Simulation summary

SrPdCl6 (space group R-3m); DFT-r2SCAN; hole mass (harmonic mean over directions) 2.150 m_e
Na5InO4 (space group P2/m); r2SCAN+rVV10 (remark: doubtful); hole mass (harmonic mean over directions) 3.529 m_e
NaYSSe (space group R3m); LMBJ; hole mass (harmonic mean over directions) 0.752 m_e
BeZnSn2As4 (space group I-4); HSE12; hole mass (harmonic mean over directions) 0.163 m_e
CdMg2Zn2STe4 (space group Cm); DFT (LDA); hole mass (harmonic mean over directions) 0.253 m_e
BeMgCd2Se4 (space group P-42m); r2SCAN-L; hole mass (harmonic mean over directions) 0.415 m_e
Zn4S2SeTe (space group Amm2); DFT-PBEsol; hole mass (harmonic mean over directions) 0.264 m_e; shear modulus (Hill average) 29.44 GPa; Young's modulus (Hill average) 76.85 GPa; Poisson's ratio (Hill average) 0.305; longitudinal speed of sound in a polycrystal 4.578 km/s
NbOsBi (space group F-43m); mTASK; hole mass (harmonic mean over directions) 0.486 m_e
TlCl2Br (space group Cm); r2SCAN+D3(BJ) (remark: doubtful); hole mass (harmonic mean over directions) 2.995 m_e
RbCdTlCl6 (space group P312); rev-vdW-DF2 (remark: doubtful); hole mass (harmonic mean over directions) 5.803 m_e
SbInSe3 (space group R3c); EV93; hole mass (harmonic mean over directions) 0.655 m_e
Sr4S3Se (space group Pm-3m); DFT-r2SCAN; hole mass (harmonic mean over directions) 0.531 m_e
Zn5S4Te (space group R3m); TASK; hole mass (harmonic mean over directions) 0.348 m_e
ZnPb4Se2Te3 (space group I-4m2); DFT (LDA); hole mass (harmonic mean over directions) 0.529 m_e
Rb2TiCl2I4 (space group C2/m); DFT-PBEsol; hole mass (harmonic mean over directions) 1.054 m_e; shear modulus (Hill average) 5.68 GPa; Young's modulus (Hill average) 14.75 GPa; Poisson's ratio (Hill average) 0.299; longitudinal speed of sound in a polycrystal 2.163 km/s
Cu2ZnSiSSe3 (space group Cm); DFT-r2SCAN; hole mass (harmonic mean over directions) 0.395 m_e
Hf2Ni2GaSb (space group I-42d); HLE17 (remark: doubtful: the gap is so narrow that the bands may be inverted); hole mass (harmonic mean over directions) 0.683 m_e
NaLi2Ta3O6 (space group Cm); DFT-PBEsol; hole mass (harmonic mean over directions) 0.700 m_e; shear modulus (Hill average) 91.21 GPa; Young's modulus (Hill average) 230.7 GPa; Poisson's ratio (Hill average) 0.265; longitudinal speed of sound in a polycrystal 5.537 km/s
ScYAl2N4 (space group P2/m); DFT-r2SCAN; hole mass (harmonic mean over directions) 0.472 m_e
Ga2ScAsS3 (space group Cm); DFT (LDA) (remark: doubtful); hole mass (harmonic mean over directions) 0.887 m_e
RaCd2As2 (space group P-3m1); MGGAC; hole mass (harmonic mean over directions) 0.203 m_e
AuAlSe2 (space group I-42d); r2SCAN+D3(BJ); hole mass (harmonic mean over directions) 0.277 m_e
MnNb2O6 (space group C2/m); DFT-PBEsol; hole mass (harmonic mean over directions) 1.064 m_e; shear modulus (Hill average) 42.69 GPa; Young's modulus (Hill average) 113.9 GPa; largest spin moment on one atom 4.140 μB; Poisson's ratio (Hill average) 0.334; longitudinal speed of sound in a polycrystal 5.848 km/s
NiPtO3 (space group R-3); DFT-r2SCAN (remark: doubtful); hole mass (harmonic mean over directions) 3.466 m_e
Mg2SnSiAs4 (space group I-4); DFT (LDA); hole mass (harmonic mean over directions) 0.246 m_e
Al4TiO8 (space group C2/m); DFT-PBEsol; hole mass (harmonic mean over directions) 3.728 m_e; shear modulus (Hill average) 96.18 GPa; Young's modulus (Hill average) 244.1 GPa; highest zone-centre vibration of the computed cell 870.8 cm⁻¹; Poisson's ratio (Hill average) 0.269; longitudinal speed of sound in a polycrystal 9.258 km/s
ZrPtGe (space group F-43m); DFT-PBEsol; hole mass (harmonic mean over directions) 0.393 m_e; shear modulus (Hill average) 65.09 GPa; Young's modulus (Hill average) 171.9 GPa; elastic constant C11 224.8 GPa; elastic constant C12 127.3 GPa
SrCdWMoO8 (space group I-4); DFT (LDA) (remark: doubtful); hole mass (harmonic mean over directions) 2.480 m_e
Mg2HgZn2Se5 (space group R3m); DFT (LDA); hole mass (harmonic mean over directions) 0.199 m_e
CsCu3SSe (space group P3m1); MS0; hole mass (harmonic mean over directions) 0.608 m_e
CdHgSTe (space group R3m); HISS (remark: doubtful: the gap is so narrow that the bands may be inverted); hole mass (harmonic mean over directions) 0.128 m_e
BaZrAsPO8 (space group Cm); rev-vdW-DF2 (remark: doubtful); hole mass (harmonic mean over directions) 4.242 m_e